Computed values

With MACE-MPA-0 (machine-learned potential), we obtain for YTi2S4I (P4/mmm) (remark: doubtful: it relaxed to a cell whose proportions differ from the given one's by over 8%) a K0 of 57 GPa.
With PBEsol, we obtain for Nb_Ta⁰ (site 1 of 2) in monoclinic NbTaTiO₆ (C2/m) (supercell of 36 atoms) an avg. 1NN radial relaxation around the defect (+ outward, − inward) of 0.009 Å and a maximum host-atom displacement Δr_max of 0.070 Å.